Calculated properties

Compound; Symmetry; Case; Functional; Computed first bright exciton energy (based on the G0W0 gap) [eV]
Cs₂SiOS₂; C2/m; -; the Bethe-Salpeter equation (on r2SCAN's bands, from G0W0's gap); 4.87
β-potassium tetrahydridoborate; -; gap: G0W0; the Bethe-Salpeter equation (on r2SCAN's bands, from G0W0's gap); 8.40
Li₂GeSiO₅; Cm; gap: G0W0; the Bethe-Salpeter equation (on r2SCAN's bands, from G0W0's gap); 6.06
CsTaB6O12; R-3; gap: G0W0; the Bethe-Salpeter equation (on r2SCAN's bands, from G0W0's gap); 5.85